With PBEsol on HSE06 geometries, we obtain for yttrium substituting for indium in cubic indium(III) oxide (charge +1, spin 1/2, on the In site with 6 O at a mean 2.19 Å, about C2 symmetry, nucleus: In with 6 O at 2.15 to 2.18 Å, 2.15 Å from the atom with the most spin) a ¹¹⁵In nuclear quadrupole coupling constant of -86.1 MHz and a N↑ − N↓ in the atom's Voronoi cell of -0.005 electrons. With DD-PBE0 on HSE06 geometries, we obtain for a pair made of aluminum substituting for zinc and the oxygen self-interstitial in monoclinic IGZO (InGaZnO<sub>4</sub>) [No. 10] (Ga and Zn ordered in rows, charge 0, spin 1/2, about C1 symmetry, nucleus: In with 6 O at 2.16 to 2.23 Å, 3.44 Å from the atom with the most spin) (remark: this charge is never the stable one) a ¹¹⁵In nuclear quadrupole coupling constant of 138 MHz and a N↑ − N↓ in the atom's Voronoi cell of 0.000 electrons.